First-principles data

Q: What does PBEsol at r2SCAN's lattice give for a C atom occupying a N lattice site paired with a C atom occupying a B lattice site (C(N)–C(B)) in BN (boron nitride) [F-43m, cubic] (charge 0, C3v symmetry, atom: the other of the defect's two C, with 1 C and 3 N as neighbours)?
A: The Einstein frequency along the stiffest axis (all other atoms fixed) is 1007 1/cm.